First-principles data

According to DFT (r2SCAN), ordered Ba0.5Sr0.5ZnSn [P-3m1] (remark: metallic, and in good metals electrons carry most of the heat) has a bulk over shear modulus of 1.32, a longitudinal sound speed of 3.89 km/s, a transverse sound speed of 2.39 km/s, a mean sound speed of 2.64 km/s, a Debye temperature of 253 K and a minimum lattice thermal conductivity of 0.50 W/(m K). At the DFT (r2SCAN) level, LaFe2Al9 [P6/mmm] (remark: metallic, and in good metals electrons carry most of the heat) shows a bulk over shear modulus of 1.61, a longitudinal sound speed of 6.56 km/s, a transverse sound speed of 3.82 km/s, a mean sound speed of 4.24 km/s, a Debye temperature of 488 K and a minimum lattice thermal conductivity of 1.2 W/(m K). According to r²SCAN+rVV10, Zn4MnTe4Se [I-4] has a bulk over shear modulus of 2.38, a longitudinal sound speed of 3.87 km/s, a transverse sound speed of 2.01 km/s, a mean sound speed of 2.25 km/s, a Debye temperature of 222 K and a minimum lattice thermal conductivity of 0.48 W/(m K). According to DFT (r2SCAN), Sr2CuAg [Amm2] (remark: metallic, and in good metals electrons carry most of the heat) has a bulk over shear modulus of 1.96, a longitudinal sound speed of 3.23 km/s, a transverse sound speed of 1.78 km/s, a mean sound speed of 1.98 km/s, a Debye temperature of 190 K and a minimum lattice thermal conductivity of 0.39 W/(m K). According to DFT (r2SCAN), RbMo3Se3 [P63/m] has a bulk over shear modulus of 1.76, a longitudinal sound speed of 3.16 km/s, a transverse sound speed of 1.80 km/s, a mean sound speed of 2.00 km/s, a Debye temperature of 205 K and a minimum lattice thermal conductivity of 0.44 W/(m K). At the DFT (r2SCAN) level, YMoB3 [P21/m] (remark: metallic, and in good metals electrons carry most of the heat) shows a bulk over shear modulus of 1.26, a longitudinal sound speed of 8.19 km/s, a transverse sound speed of 5.09 km/s, a mean sound speed of 5.61 km/s, a Debye temperature of 739 K and a minimum lattice thermal conductivity of 2.0 W/(m K). According to r²SCAN+U, Mn2(PO4)(P2O7) [P-1] has a bulk over shear modulus of 1.71, a longitudinal sound speed of 6.68 km/s, a transverse sound speed of 3.83 km/s, a mean sound speed of 4.26 km/s, a Debye temperature of 554 K and a minimum lattice thermal conductivity of 1.5 W/(m K). At the r²SCAN+rVV10 level, AgIn5S8 [P-42m] shows a bulk over shear modulus of 2.24, a longitudinal sound speed of 3.53 km/s, a transverse sound speed of 1.87 km/s, a mean sound speed of 2.09 km/s, a Debye temperature of 212 K and a minimum lattice thermal conductivity of 0.47 W/(m K). According to r²SCAN+U, Zn2Mn(AsO4)2 [P-1] has a bulk over shear modulus of 2.50, a longitudinal sound speed of 5.16 km/s, a transverse sound speed of 2.64 km/s, a mean sound speed of 2.95 km/s, a Debye temperature of 380 K and a minimum lattice thermal conductivity of 1.1 W/(m K). At the DFT (r2SCAN) level, MoPd3 [R-3m] (remark: metallic, and in good metals electrons carry most of the heat) shows a bulk over shear modulus of 3.81, a longitudinal sound speed of 4.93 km/s, a transverse sound speed of 2.17 km/s, a mean sound speed of 2.45 km/s, a Debye temperature of 296 K and a minimum lattice thermal conductivity of 0.85 W/(m K). At the DFT (r2SCAN) level, Nb9Ni4Ge [I4/mcm] (remark: metallic, and in good metals electrons carry most of the heat) shows a bulk over shear modulus of 2.03, a longitudinal sound speed of 6.12 km/s, a transverse sound speed of 3.34 km/s, a mean sound speed of 3.73 km/s, a Debye temperature of 445 K and a minimum lattice thermal conductivity of 1.1 W/(m K). At the r²SCAN+rVV10 level, C10H12ClNO3 [P21] shows a bulk over shear modulus of 2.15, a longitudinal sound speed of 3.96 km/s, a transverse sound speed of 2.12 km/s, a mean sound speed of 2.37 km/s, a Debye temperature of 338 K and a minimum lattice thermal conductivity of 1.0 W/(m K). According to DFT (r2SCAN), Y3CoIn [P-1] (remark: metallic, and in good metals electrons carry most of the heat) has a bulk over shear modulus of 2.04, a longitudinal sound speed of 4.00 km/s, a transverse sound speed of 2.18 km/s, a mean sound speed of 2.43 km/s, a Debye temperature of 244 K and a minimum lattice thermal conductivity of 0.53 W/(m K). According to DFT (r2SCAN), MgRh6Ge4 [P-6m2] (remark: metallic, and in good metals electrons carry most of the heat) has a bulk over shear modulus of 2.86, a longitudinal sound speed of 5.46 km/s, a transverse sound speed of 2.67 km/s, a mean sound speed of 3.00 km/s, a Debye temperature of 361 K and a minimum lattice thermal conductivity of 0.99 W/(m K). According to r²SCAN+rVV10, ZnSbN [Cm] (remark: metallic, and in good metals electrons carry most of the heat) has a bulk over shear modulus of 2.66, a longitudinal sound speed of 2.35 km/s, a transverse sound speed of 1.17 km/s, a mean sound speed of 1.32 km/s, a Debye temperature of 137 K and a minimum lattice thermal conductivity of 0.32 W/(m K). At the DFT (r2SCAN) level, KBa2P5O15 [Pc] shows a bulk over shear modulus of 2.08, a longitudinal sound speed of 4.48 km/s, a transverse sound speed of 2.43 km/s, a mean sound speed of 2.71 km/s, a Debye temperature of 328 K and a minimum lattice thermal conductivity of 0.86 W/(m K).